cubic TiCu2Al [Fm-3m], substitutional Re impurity at the Ti site (Re(Ti)), 1 in 8 | DFT-PBEsol | substitution energy E_sub: 2.71 eV
L12 Ni3Sn, substitutional Ge impurity at the Ni site (Ge(Ni)), 1 in 24 | DFT (LDA) (remark: doubtful: it includes the strain energy of another functional's geometry) | substitution energy E_sub: 0.90 eV
hexagonal Fe3Ge, substitutional Pb impurity at the Ge site (Pb(Ge)), 1 in 6 | DFT-PBEsol | substitution energy E_sub: 2.36 eV
Ti2V5W5 [P3m1], Hf substituting for V (next to 2 Ti, 3 V and 9 W), 1 in 15 | DFT-r2SCAN | substitution energy E_sub: 0.54 eV
monoclinic In4Sn [C2/m], substitutional Pb impurity at the Sn site (Pb(Sn)), 1 in 6 | PET-OMat-S (machine-learned potential) | substitution energy E_sub: 0.16 eV
TaNi14Ga [P4/mmm], Fe substituting for Ni (site 1 of 5), 1 in 28 | PET-OMat-S (machine-learned potential) | substitution energy E_sub: -0.53 eV
In5Al3As2Sb6 [Pm], Se substituting for Sb (site 1 of 6), 1 in 12 | optB88-vdW (remark: doubtful: it includes the strain energy of another functional's geometry) | substitution energy E_sub: -0.43 eV
orthorhombic TlCuHfS3 [Cmcm], substitutional N impurity at the S site (N(S)) (3-fold site), 1 in 18 | DFT-r2SCAN (remark: doubtful) | substitution energy E_sub: 2.08 eV
monoclinic Rb2SiS3 [C2/m], substitutional Sr impurity at the Rb site (Sr(Rb)) (5-fold site), 1 in 12 | r2SCAN+rVV10 | substitution energy E_sub: 0.37 eV
cubic IrPtSi [F-43m], substitutional Bi impurity at the Si site (Bi(Si)), 1 in 8 | r2SCAN+SOC | substitution energy E_sub: 4.79 eV
OsRuP4 [P2/m], Co substituting for Ru, 1 in 8 | r2SCAN+rVV10 | substitution energy E_sub: 0.87 eV
Cu3AsS4 [P-43m], V substituting for Cu, 1 in 12 | r2SCAN+SOC (remark: doubtful: it includes the strain energy of another functional's geometry) | substitution energy E_sub: -1.49 eV
rhombohedral La2PbSnO6 [R3], substitutional Cl impurity at the O site (Cl(O)) (3-fold site), 1 in 24 | vdW-DF-C09 (remark: doubtful: it includes the strain energy of another functional's geometry) | substitution energy E_sub: 2.75 eV
melilite-type Ba2CuGe2O7, substitutional F impurity at the O site (F(O)) (next to 2 Ge), 1 in 28 | SevenNet-l3i5 (machine-learned potential) | substitution energy E_sub: -0.49 eV
rhombohedral Be3Nb [R-3m], substitutional W impurity at the Nb site (W(Nb)) (16-fold site), 1 in 12 | DFT-PBEsol | substitution energy E_sub: -0.22 eV
CaF2-type platinum dialuminide, substitutional Zn impurity at the Pt site (Zn(Pt)), 1 in 8 | DFT-HSE06 | substitution energy E_sub: 2.83 eV
rhombohedral Sc7BCl12 [R-3], substitutional Hf impurity at the Sc site (Hf(Sc)) (next to 6 Cl), 1 in 14 | DFT-PBEsol | substitution energy E_sub: 1.90 eV
tetragonal ScZr3Pd12 [P4/mmm], substitutional In impurity at the Pd site (In(Pd)) (site 4 of 5), 1 in 24 | DFT-PBEsol | substitution energy E_sub: 1.73 eV
monoclinic SrAgO2 [C2/m], substitutional Au impurity at the Ag site (Au(Ag)) (10-fold site), 1 in 6 | MACE-MPA-0 (machine-learned potential) | substitution energy E_sub: 0.04 eV
rhombohedral CdIn4As4Se [R3m], substitutional Ge impurity at the As site (Ge(As)) (site 1 of 4), 1 in 16 | DFT (LDA) (remark: doubtful: it includes the strain energy of another functional's geometry) | substitution energy E_sub: 1.20 eV
stannite copper zinc germanium selenide, substitutional Pt impurity at the Cu site (Pt(Cu)), 1 in 8 | DFT-r2SCAN | substitution energy E_sub: 1.38 eV
orthorhombic Pd13In3 [Amm2], substitutional Ga impurity at the In site (Ga(In)) (next to 1 In and 11 Pd), 1 in 6 | DFT-HSE06 | substitution energy E_sub: -0.04 eV
trigonal InGa3PAs3 [P3m1], substitutional Te impurity at the P site (Te(P)), 1 in 4 | r2SCAN+SOC (remark: doubtful: it includes the strain energy of another functional's geometry) | substitution energy E_sub: 0.79 eV
AgAlS2 [P3m1], Hg substituting for Ag, 1 in 9 | DFT-HSE06 (remark: doubtful: it includes the strain energy of another functional's geometry) | substitution energy E_sub: 1.42 eV
TlHCl2 [P21/m], In substituting for Tl, 1 in 8 | r2SCAN+rVV10 | substitution energy E_sub: 0.52 eV
trigonal Pb3SSeTe [P3m1], substitutional Br impurity at the Se site (Br(Se)) (site 2 of 2), 1 in 6 | DFT-r2SCAN | substitution energy E_sub: 0.09 eV
Nb5Si3 [P63/mcm], Pt substituting for Si, 1 in 12 | r2SCAN+rVV10 | substitution energy E_sub: 0.62 eV
AlB2-type magnesium diboride [P6/mmm], substitutional Ge impurity at the Mg site (Ge(Mg)), 1 in 8 | DFT-HSE06 | substitution energy E_sub: 2.06 eV
monoclinic ordered Sn0.1875Ge0.8125 [Cm], substitutional Ga impurity at the Sn site (Ga(Sn)) (site 1 of 3), 1 in 6 | DFT-r2SCAN | substitution energy E_sub: -0.22 eV
tetragonal TaNi9Sb2 [P4/mmm], substitutional Ti impurity at the Ta site (Ti(Ta)), 1 in 4 | DFT-PBEsol | substitution energy E_sub: -0.62 eV
tetragonal ordered W0.8Mo0.2 [I4/m], substitutional Pb impurity at the Mo site (Pb(Mo)), 1 in 5 | r2SCAN+rVV10 | substitution energy E_sub: 3.28 eV
hP12-tungsten diboride, substitutional Ni impurity at the W site (Ni(W)), 1 in 16 | DFT-r2SCAN (remark: doubtful) | substitution energy E_sub: 1.15 eV